Computed values

According to r²SCAN, an H atom (neighbours Zn at 1.63 Å (which has 3 O), In at 1.87 Å (5 O), In at 2.29 Å (5 O); nearest O at 2.44 and 2.55 Å) at interstitial H (charge -1; as H on metal; nearest metals Zn at 1.6 Å, In at 1.9 Å, In at 2.3 Å, Zn at 3.0 Å and Zn at 3.5 Å) in amorphous In-Ga-Zn oxide (In:Ga:Zn = 3:1:1) (remark: such values missed their lab check, which had only other elements; a learned potential made the glass; usually not the lowest form at this charge) has a quadrupole coupling C_Q of ²H of 0.066 MHz and a field-gradient asymmetry η of 0.54.

According to LAK on r²SCAN geometries, an H atom (of a hydroxyl; nearest O at 0.973 and 2.08 Å; its O has Ga at 1.83 Å (which has 4 O), Ga at 2.06 Å (5 O)) at interstitial H (charge +1; as a hydroxyl; nearest metals Ga at 2.4 Å, Zn at 2.6 Å, Ga at 2.6 Å, Zn at 3.1 Å and Ga at 3.1 Å) in amorphous Ga-Zn oxide (Ga:Zn = 5:1) (remark: such values missed their lab check, which had only other elements; a learned potential made the glass; includes a lasting rearrangement of the glass) has a quadrupole coupling C_Q of ²H of 0.271 MHz and a field-gradient asymmetry η of 0.10.